Simulation summary

crystal & symmetry & case & theory & remark & result \\
\hline
IrSF & P3m1 & - & r2SCAN+rVV10 and r2SCAN & signs depend on the cell's orientation & piezoelectric constant e$_{15}$ 0.28 C/m²; piezoelectric constant e$_{22}$ 0.19 C/m²; piezoelectric constant e$_{31}$ -0.48 C/m²; piezoelectric constant e$_{33}$ -0.10 C/m² \\
BiSe$_{2}$ (bismuth diselenide) & C2/m & temperature: 300 K & r2SCAN+rVV10 & - & lattice heat conductivity 1.5 W/m·K; phonon thermal conductivity of the isotopically pure crystal 1.6 W/m·K; phonon thermal conductivity κ$_{ph}$ in grains of size 100 nm 1.1 W/m·K; thermal diffusivity α (lattice only) 1.1 mm²/s; heat capacity at constant volume (C$_{v}$) 1.44 MJ/(m³ K); heat-capacity-weighted anharmonic phonon linewidth as a percentage of frequency 3.4 \\
strontium ruthenium oxide (Sr$_{6}$Ru$_{3}$O$_{14}$) & P3 & - & PBEsol+U & - & maximum longitudinal piezoelectric coefficient e$_{33}$* 0.94 C/m²; maximum longitudinal piezoelectric coefficient d$_{33}$* 48.8 pC/N; highest piezoelectric d constant for shear deformation 52.6 pC/N; absolute value of the hydrostatic piezoelectric charge coefficient 12.5 pC/N; maximum longitudinal piezoelectric voltage coefficient g$_{33}$* 268 mV m/N; maximum piezoelectric coupling k² for the thickness mode 11.4 % \\
Ba2ScAlS5 & Cmc21 & - & r2SCAN+rVV10 & - & rms atomic displacement of barium per Cartesian direction at 298 K 0.102 angstrom; rms atomic displacement of scandium per Cartesian direction at 298 K 0.093 angstrom; rms atomic displacement of aluminum per Cartesian direction at 298 K 0.098 angstrom; rms atomic displacement of sulfur per Cartesian direction at 298 K 0.100 angstrom \\
ZrOTe & P4/nmm & valence-band holes & HSE06 with spin–orbit coupling & - & (PF/τ)_max (300 K, abs(S) ≥ 100 μV/K) 7.4 ×10¹⁰ W/(m K² s); (PF/τ)_max (600 K, abs(S) ≥ 100 μV/K) 42 ×10¹⁰ W/(m K² s) \\
strontium calcium telluride (SrCa$_{2}$Te$_{3}$) & Immm & temperature: 600 K & r2SCAN+rVV10 & - & median mean free path (MFP) of heat-conducting phonons 19 nm; v$_{median}$ of heat-carrying phonons 1.9 km/s; median lifetime of heat-carrying phonons 9.1 ps \\
Sc2Te3 & C2/m & at 300 K & r2SCAN+rVV10 & - & upper cut-off frequency enclosing 50% of the integrated spectral thermal conductivity κ(ω) for 100 nm grains 48 cm⁻¹; upper cut-off frequency enclosing 90% of the integrated spectral thermal conductivity κ(ω) for 100 nm grains 125 cm⁻¹ \\
mercury cadmium telluride (Hg$_{2}$CdTe$_{3}$) & Cc & - & r2SCAN+rVV10 & - & formation energy from the elements -0.28 eV/atom \\